Computed values

B2 PdCu [Pm3̄m, no. 221], +3% (110) biaxial strain by DFT (PBE) (remark: doubtful) → average DOS within approximately ±0.2 eV of the Fermi level 0.667 states/eV per atom, mean biaxial stress (tension positive) 6.475 GPa
NbSiAs [P4/nmm, no. 129], -3.6% (001) biaxial strain by r2SCAN meta-GGA → average DOS within approximately ±0.2 eV of the Fermi level 0.186 states/eV per atom, E_strained − E_unstrained 51.31 meV atom⁻¹, mean biaxial stress (tension positive) -14.81 GPa
ZrTi2N3 [P-3m1] by DFT (PBE) → average DOS within approximately ±0.2 eV of the Fermi level 0.353 states/eV per atom
lutetium diboride [P6/mmm, no. 191], same cell size and shape as MgB₂ by DFT (PBEsol) → average DOS within approximately ±0.2 eV of the Fermi level 0.285 states/eV per atom, average v_F 7.030 10⁵ m/s, unscreened plasma energy averaged over polarisation directions 6.409 eV, ħω_p,ab 6.639 eV, ħω_p,c 5.922 eV, direction-averaged resistivity scaling figure of merit (ρ_0λ) 8.735 10⁻¹⁶ Ω m²
bcc lead by WC → average DOS within approximately ±0.2 eV of the Fermi level 0.578 states/eV per atom, average v_F 13.44 10⁵ m/s
CaPb2Bi2 [P-3m1] by DFT-LDA (remark: doubtful) → average DOS within approximately ±0.2 eV of the Fermi level 0.439 states/eV per atom
AlCu [P6₃/mmc, no. 194], same cell size and shape as SnCu by r2SCAN meta-GGA → average DOS within approximately ±0.2 eV of the Fermi level 0.482 states/eV per atom, average v_F 9.579 10⁵ m/s
scandium dihydride [Fm3̄m, no. 225], same cell size and shape as TiH₂ by DFT-LDA → average DOS within approximately ±0.2 eV of the Fermi level 0.193 states/eV per atom, average v_F 6.414 10⁵ m/s
AgMo₃ [P4/mmm, no. 123] by DFT (PBE) → average DOS within approximately ±0.2 eV of the Fermi level 0.988 states/eV per atom, average v_F 3.247 10⁵ m/s, arithmetic mean of the Voigt and Reuss shear moduli 59.51 GPa, isotropic Young's modulus in the Voigt–Reuss–Hill (VRH) scheme 160.7 GPa, elastic constant C11 223.4 GPa, elastic constant C12 155.4 GPa
CdSnS₂ [P3m1, no. 156], same cell size and shape as CdZnS₂ by DFT (PBE) → average DOS within approximately ±0.2 eV of the Fermi level 0.152 states/eV per atom, average v_F 3.959 10⁵ m/s
ordered Hf₀.₅Ti₀.₅N [P6̄m2, no. 187] by DFT-LDA → average DOS within approximately ±0.2 eV of the Fermi level 0.265 states/eV per atom
cubic titanium carbide, +0.8% (001) biaxial strain by DFT (PBEsol) → average DOS within approximately ±0.2 eV of the Fermi level 0.151 states/eV per atom, average v_F 5.632 10⁵ m/s, unscreened plasma energy averaged over polarisation directions 3.574 eV, ħω_p,ab 3.587 eV, ħω_p,c 3.547 eV, direction-averaged resistivity scaling figure of merit (ρ_0λ) 23.54 10⁻¹⁶ Ω m²